| compound | space group | system | theory | magnetic moment [μB/atom] |
|---|---|---|---|---|
| half-Heusler MnCoTe | - | +3% strain applied along the [111] axis | r2SCAN | 1.33 |
| MnIn | P6/mmm | +2% uniaxial strain along [11-20], other dimensions held | HSE06 | 2.02 |